DFT results

According to r2SCAN+rVV10, W2Te3 (No. 2) has a theoretical density of 7.06 g cm⁻³, a decomposition energy ΔEd (compound minus competing phases) of 72 meV atom⁻¹, an E_coh of 4.89 eV/atom and a density of states at the Fermi energy of 0.32 per eV per atom.
At the DFT (r2SCAN) level, Mn2BN (No. 194) shows a theoretical density of 6.04 g cm⁻³, a decomposition energy ΔEd (compound minus competing phases) of 454 meV atom⁻¹, an E_coh of 4.60 eV/atom and a density of states at the Fermi energy of 0.27 per eV per atom.
According to r2SCAN+rVV10, Al2NbC3 (No. 160) has a theoretical density of 4.49 g cm⁻³, a decomposition energy ΔEd (compound minus competing phases) of 96 meV atom⁻¹, an E_coh of 6.49 eV/atom and a density of states at the Fermi energy of 0.14 per eV per atom.
At the DFT (r2SCAN) level, Be2ZnSi3N6 (No. 5) shows a theoretical density of 3.89 g cm⁻³, a decomposition energy ΔEd (compound minus competing phases) of 62 meV atom⁻¹ and an E_coh of 5.51 eV/atom.
At the DFT (r2SCAN) level, Cu4Nb (No. 51) shows a theoretical density of 9.07 g cm⁻³, a decomposition energy ΔEd (compound minus competing phases) of 11 meV atom⁻¹, an E_coh of 4.40 eV/atom and a density of states at the Fermi energy of 0.28 per eV per atom.
At the DFT (r2SCAN) level, AgZn2AlO4 (I-42m) shows a theoretical density of 5.65 g cm⁻³, a decomposition energy ΔEd (compound minus competing phases) of 91 meV atom⁻¹ and an E_coh of 4.41 eV/atom.
According to r2SCAN+U, CoZnCa3O6 (No. 9) has a theoretical density of 4.22 g cm⁻³ and a decomposition energy ΔEd (compound minus competing phases) of 97 meV atom⁻¹.
At the DFT (r2SCAN) level, ZnPdP2 (No. 29) shows a theoretical density of 5.93 g cm⁻³, a decomposition energy ΔEd (compound minus competing phases) of 208 meV atom⁻¹, an E_coh of 3.34 eV/atom and a density of states at the Fermi energy of 0.10 per eV per atom.
According to r2SCAN+rVV10, Ga5As4P (No. 119) has a theoretical density of 5.13 g cm⁻³, a decomposition energy ΔEd (compound minus competing phases) of 5 meV atom⁻¹ and an E_coh of 3.55 eV/atom.
According to r2SCAN+rVV10, BiSbS (No. 129) has a theoretical density of 7.79 g cm⁻³, a decomposition energy ΔEd (compound minus competing phases) of 194 meV atom⁻¹, an E_coh of 2.87 eV/atom and a density of states at the Fermi energy of 0.34 per eV per atom.
At the DFT (r2SCAN) level, SnIr5RhScB (No. 44) shows a theoretical density of 15.87 g cm⁻³, an E_coh of 6.57 eV/atom and a density of states at the Fermi energy of 0.36 per eV per atom.
According to DFT (r2SCAN), RuW2C (No. 194) has a theoretical density of 15.77 g cm⁻³, a decomposition energy ΔEd (compound minus competing phases) of 84 meV atom⁻¹, an E_coh of 7.48 eV/atom and a density of states at the Fermi energy of 0.43 per eV per atom.